Calculated properties

crystal	space group	case	method	remark	result
triclinic SrSi7P10	P1	samarium replacing strontium	r²SCAN with HSE06 band edges	4f levels left out	transition level above valence band (+1/0) 1.25 eV; transition level below conduction band (+1/0) 0.11 eV
monoclinic Al3LaO6	C2/c	-	DFT-r2SCAN	-	volume 13.1 Å³ per atom
orthorhombic Al2Ba3As4	Pnma	(101) surface plane, terminated by 2 Ba over BaAs, from the bulk band edges	r²SCAN+rVV10	-	electron affinity 1.47 eV
tetragonal BeHgSe2	I-42d	missing beryllium atom, under the most favorable growth conditions for the defect	r²SCAN with HSE06 band edges	-	formation energy with Fermi level in mid gap 0.80 eV